Calculated properties

When Cs₂Mn₆O₁₃ (space group C2/m) is calculated with PBE+U, the lattice parameter along the a axis is 16.18 Å, the lattice parameter b is 3.966 Å, the lattice parameter c is 8.881 Å and the lattice parameter β (conventional cell) is 101.4 degrees.
We ran PBEsol on VCrB₇C (space group Pm) (+2.25% equibiaxial strain in (001)) and found that its lattice parameter along the a axis is 4.830 Å, its lattice parameter b is 2.884 Å, its lattice parameter c is 5.434 Å, its volumetric mass density is 4.182 g/cm3, its avg. NN distance rNN is 1.792 Å and its distance from carbon to the closest atom in its first coordination shell is 1.684 Å.